Computed values

| Formula | Symmetry | Functional | Volume per atom [Å³/atom] |
|---|---|---|---|
| K2FeF5·H2O | C2/c | r2SCAN+U | 13.6 |
| Ba-Ag-Zn compound Ba3AgZn3 | C2/m | r²SCAN | 32.6 |